{"compound": "LiZnPTeSe₃", "space_group": "P1", "method": "rev-vdW-DF2", "electron effective mass [m_e]": 0.84}
{"compound": "K₂PdH₄", "space_group": "I4/mmm", "method": "PBE", "mean electronic relative permittivity": 2.885, "long-wavelength refractive index (mean over directions)": 1.698, "birefringence (extraordinary less ordinary index)": -0.060}